At the r2SCAN level, NaCeFe4As4 (space group P4/mmm) shows a net spin moment of 0.00 μB per atom.
According to r2SCAN+rVV10, CsSb₂O₄(PO₄) (space group C2/m) has a net spin moment of 0.00 μB per atom.
According to HSE06, layered perovskite RbLaTa₂O₇ has a net spin moment of 0.00 μB per atom.
According to r2SCAN, α-Na₂IrO₃ (remark: the magnetic order is undecided) has a net spin moment of 0.00 μB per atom.
At the r2SCAN level, SrPd₆As₄ (space group P-6m2) shows a net spin moment of 0.00 μB per atom.
At the r2SCAN level, Fe2Ni5Ga (space group Cmmm) shows a net spin moment of 1.17 μB per atom.
According to r2SCAN+rVV10, Ga₃Ru(NO₂)₄(NO₃)₁₆ (space group C2) (remark: the magnetic order is undecided) has a net spin moment of 0.01 μB per atom.
At the r2SCAN+rVV10 level, Nb₂PdSn (space group Fm-3m) shows a net spin moment of 0.00 μB per atom.
At the r2SCAN level, Re₃Fe (space group I4/mmm) shows a net spin moment of 0.00 μB per atom.
At the r2SCAN level, RuPt2 (space group Immm) shows a net spin moment of 0.48 μB per atom.
At the r2SCAN+rVV10 level, In₂Ga₃As₃S₃ (space group Pmm2) shows a net spin moment of 0.00 μB per atom.
According to r2SCAN, Ga₄SnO₇ (space group Pmn2₁) has a net spin moment of 0.00 μB per atom.